Calculated properties

At the PBEsol (partly with r2SCAN force constants) + T-matrix and Boltzmann transport level, Mo substituting for Al (Mo_Al) in zinc-blende aluminum antimonide (charge +1, 2 unpaired electrons, no free-carrier scattering, 1e20 defects/cm³) (remark: the same calculation in r2SCAN missed its lab check on dopants that give free carriers; the defect's scattering is probably a little low; leaves out scattering by the defect's spin or reorientation) shows a relative reduction in κ_ph (300 K) of 47 % and an increase in thermal resistivity at room temperature of 22 m K/kW.
At the r2SCAN level, the Al–F complex (Al_Si–F_i) in alpha-quartz silica (space group P3221) (charge -1, C1 symmetry, atom: the defect's F, with 1 Si and 1 O as neighbours) shows a Si–F–O bond angle of 53 °.
According to HSE06, the Hf–Hf complex (Hf_La–Hf_La) in hexagonal lanthanum oxide (in its lowest form at each charge) (remark: not checked against measurements) has a relaxation volume of the defect with charge 0 of -3.1 Å³, a dE_f/dε for biaxial strain in the (001) plane, tension positive, q = 0 of 183 meV/%, a rate of change of the formation energy with uniaxial-stress tensile strain along [100], q = 0, lowest value over orientations of -56 meV/% and a maximum ∂E_form/∂ε over orientations, uniaxial tension along [100] with lateral relaxation, charge state 0 of 77 meV/%.
At the ωB97M-V/SMD//B3LYP-D4 level, the aqueous cleavage of the Si-N bond of SiF3-NHCH3 (a cluster model of SiCN) by HF2⁻ (3 further explicit waters, etchant at 1 mol/L, associative path) (remark: this method missed its lab check; ωB97M-V's Si-N barriers are far below those from measured etch rates) shows an activation free energy at 25 °C (largest rise from the reactants or any earlier minimum) of 59.8 kJ/mol and a base-10 logarithm of the per-bond Eyring rate in s⁻¹ at 25 °C and an etchant concentration of 1 mol L⁻¹ of 2.3.
According to r2SCAN, N substituting for O (N_O) in anatase (titanium dioxide) (net spin 1 μB at charge +2 and 0 μB at charge +1, in a metastable form at charge +1) (remark: one charge is never the lowest (negative U); it has rearranged away from the named sites; a lower electronic state was found; such energies were too low in their lab check) has an optical ionization energy (vertical) for electron detrapping from charge +1 of 1.68 eV.
At the DD-PBE0 on HSE06 geometries level, Mg substituting for Al (Mg_Al) in θ-alumina (space group C2/m) (charge +1, spin 1, on the Al site with 6 O at a mean 1.93 Å, about Cs symmetry, nucleus: Al with 6 O at 1.87 to 1.97 Å, 1.97 Å from the atom with the most spin, mean of 2 alike) shows an aluminum-27 nuclear quadrupole coupling eQV_zz/h of 4.99 MHz and an integrated spin magnetization in the atom's Voronoi volume of -0.006 electrons.
According to r2SCAN molecular dynamics, the recoil ejection of Cl from the surface of (001) face of monoclinic HfO2, reconstructed while bare and then modified by replacing O with 2 Cl at 2.8 per nm² (kick along the outward normal to the Cl atom, which has 3 Cl-Hf bonds to the surface and lies 2.26 Å below the highest atom, 1.06 nm² cell at 0 K, one trajectory after a recoil of 7.568 eV) has an increase in potential energy at t = 73.26 fs of 4.68 eV, an increase in potential energy at t = 89.57 fs of 5.16 eV and an increase in potential energy at t = 104.3 fs of 5.46 eV.
According to LAK on r2SCAN geometries, an In atom (bonded to 6 O; 3.72 Å from the defect) at an O vacancy with one H 2.6 Å away (charge -1; as H on metal; the missing O was bonded to 4 In; the metals nearest to the vacant site are In at 1.8 Å, In at 2.1 Å, In at 2.3 Å, In at 3.0 Å and In at 3.9 Å) in amorphous In2O3 (remark: such values missed their lab check, which had only other elements; a learned potential made the glass; it may ionize in a larger cell; metals trap two of the electrons, and in HSE06 such forms are almost never as stable as charge +1) has an indium-115 quadrupolar coupling C_Q of 200 MHz.